Simulation summary

[PBEsol] perovskite-phase RbTaO3, stress-free, space group Amm2, pseudocubic axes a ≤ b ≤ c (remark: the same calculation in r2SCAN+rVV10 missed its lab check; functionals disagree on whether it's polar; the cell is polar, so this may be a frozen ferroelectric's response; its symmetry isn't settled; one mode may be slightly unstable; the soft mode is very sensitive to the pseudopotentials): proportion of the ionic dielectric response along b arising from the soft phonon = 0.37, soft-mode fraction of the ionic dielectric constant along c = 0.37